Simulation summary

| compound | symmetry | system | theory | remark | result |
|---|---|---|---|---|---|
| free-standing (100) slab of monoclinic (P21/c) Hf<sub>0.5</sub>Zr<sub>0.5</sub>O<sub>2</sub> with 6 cation layers | - | Hf/Zr/Hf/Zr plane sequence, 2 substitutional NH on O sites per side per 27 Å² cell | r2SCAN+rVV10 | not checked against measurements | average bond length d<sub>avg</sub> between surface NH<sub>2</sub> and its 2 coordinating cations 2.27 Å; mean Bader charge of surface μ_2-NH<sub>2</sub> -0.61 e; mean cation–O bond length for 2-coordinate O at the surface 2.01 Å; mean Bader charge q<sub>B</sub> of μ_2-O at the surface -1.28 e; mean cation–O bond length for 4-coordinate O at the surface 2.23 Å; mean Bader charge q<sub>B</sub> of μ_4-O at the surface -1.38 e |
| the gas-phase ligand exchange WO2Cl2 + Al(CH3)3 → WO2(CH3)Cl + Al(CH3)2Cl | - | - | ωB97X-D3(BJ) | - | entropy of reaction at 298 K and 1 bar 10.4 J/(mol K); zero-point energy correction to the reaction enthalpy 2.3 kJ mol⁻¹ |
| an isolated pair of neutral Zn and Mo atoms | - | lowest electronic state found, relative to the separate atoms | scalar-relativistic MP2 | not checked against measurements | interatomic potential at 0.7 Å 581.3 eV; interatomic potential at 0.8 Å 340.0 eV; interatomic potential at 0.9 Å 209.3 eV; interatomic potential at 1 Å 133.0 eV; interatomic potential at 1.1 Å 85.73 eV; interatomic potential at 1.2 Å 55.89 eV |
| a Si vacancy near the interface of SiO2 on the polar faces of 4H-SiC (model 4) | - | 3.8 Å into the 4H-SiC from interface 2, the C face, (000-1), of 4H-SiC against SiO2, at a site bonded to 4 C | hybrid DFT (HSE06) | one site in one model; this method missed its lab check | Franck–Condon level for -2 → -3 above the valence band top of 4H-SiC 3.14 eV; reorganisation energy released in charge state -3 after vertical charge transition from -2 0.35 eV; Franck–Condon level for -3 → -2 above the valence band top of 4H-SiC 2.41 eV; reorganisation energy released in charge state -2 after vertical charge transition from -3 0.37 eV; ΔQ (-2/-3) 0.9 amu^½ Å |
| amorphous InGaZnO<sub>4</sub> | - | Ga atom (bonded to 4 O; 3.26 Å from the defect) at an O vacancy holding two H (charge 0; as two H on metals; the missing O was bonded to 2 In and 1 Zn; nearest metals In at 2.0 Å, In at 2.4 Å, Zn at 3.2 Å, Ga at 3.3 Å and Ga at 3.6 Å) | DFT (r2SCAN) | such values missed their lab check; a learned potential made the glass | ⁷¹Ga NMR quadrupolar coupling parameter C_Q 24.9 MHz; quadrupolar asymmetry parameter η<sub>Q</sub> 0.71 |
| polar Pca2₁ Hf<sub>0.5</sub>Zr<sub>0.5</sub>O<sub>2</sub> containing Mg on 6.25% of cation sites together with compensating O-site vacancies on 3.12% of O sites | - | cell and ions relaxed to zero stress, single Hf<sub>15</sub>Zr<sub>15</sub>Mg<sub>2</sub>O<sub>62</sub> SQS cell, single-domain state, 1 along the long axis, 3 along P measured from the fluorite phase | r2SCAN+rVV10 | - | clamped-ion piezoelectric constant e33 0.54 C/m²; internal-relaxation part of the piezoelectric stress coefficient e33 -1.33 C/m²; elastic stiffness coefficient C33, clamped-ion contribution 439 GPa |
| Ge | - | P interstitial (P<sub>i</sub>) | r2SCAN with HSE06 band edges | an unsure finite-size correction; a lower state may be missing; spin-orbit coupling matters here, and is left out; a charge may not be stable; this method missed its lab check | (0/+1) charge transition level above the VBM 0.37 eV; (0/+1) charge transition level below the CBM 0.39 eV; (-1/0) charge transition level above the VBM 0.56 eV; (-1/0) charge transition level below the CBM 0.19 eV |
| pristine Ru(0001) | - | C atom (in CH3N; bonded to 3 H and N) of the adsorbed product of the step NMe2* → NMe* + CH3* (earlier: NMe2 is adsorbed alone), θ = 0.99 nm⁻² | r2SCAN+rVV10 | the product may have lower forms | C–H bond length 1.09 Å; C–N bond length 1.46 Å; vertical distance above the highest heavy atom of the adsorbate-free surface 2.7 Å |
| 4H-SiC | - | Co interstitial (Co<sub>i</sub>), 4H polytype, charge +1, spin 1, about C3v symmetry, nucleus: C with 4 Si at 1.89 to 1.95 Å and 1 Co at 2.29 Å, 2.29 Å from the atom with the most spin, mean of 3 alike | hybrid DFT (HSE06) | - | principal ¹³C hyperfine coupling constant of smallest magnitude 17.7 MHz; middle principal component of the carbon-13 HFC tensor (ordered by magnitude) 17.8 MHz; ¹³C hyperfine principal value A<sub>zz</sub> (largest in magnitude) 27.2 MHz; core-polarization contribution to the ¹³C isotropic hyperfine coupling constant -1.64 MHz |
| Au | Fm-3m | slip by 1/2[1-10] on (111) | PBEsol on r2SCAN geometries | not checked against measurements | unstable stacking-fault energy, also relaxed sideways 90.7 mJ/m² |
| ScPdGa | Pnma | r2SCAN structure, axes b < a < c | HSE06 + Boltzmann transport with a constant relaxation time | the same calculation in r2SCAN missed its lab check on Hall coefficients for a constant mean free path; a component's sign depends on the scattering that is assumed; so anisotropic that a polycrystal's value can lie far from the mean | ordinary Hall effect (OHE) coefficient in a weak a-axis magnetic field at 295 K (negative for electrons) 5.50 ×10⁻¹⁰ m³/C; weak-field ordinary Hall coefficient at 295 K with the magnetic field along the b axis 1.17 ×10⁻¹⁰ m³/C; R<sub>H</sub> (ordinary, B → 0, B ∥ c, T = 295 K, negative if electron-like) 1.08 ×10⁻¹⁰ m³/C; ordinary R<sub>H</sub> at 295 K (low-field limit, directional average, negative if electron-like) 2.58 ×10⁻¹⁰ m³/C |
| bare Cu(111) surface | - | reaction Hf(NEtMe)4 → C12H31HfN4* + H* (by C-H scission; Hf(NEtMe)4 = tetrakis(ethylmethylamido)hafnium) at a full inhibitor layer of 3-hexyne (bound by hexyne → C6H9* + ½ H2; 2.7 per nm²), 1.48 nm² slab cell, gas phase at 10 Pa | transition-state theory on optB88-vdW//r2SCAN+rVV10 | not checked against measurements; an unconfirmed saddle; the inhibitors move aside, over an unknown barrier; with estimated vibrations | Arrhenius E<sub>a</sub> of the reaction from the adsorbed state at 250 °C 1.47 eV; log10 of the first-order rate constant for reaction of the adsorbed species, in s⁻¹, at 250 °C -1.8; log10 of the reactive sticking probability at 250 °C -13.3 |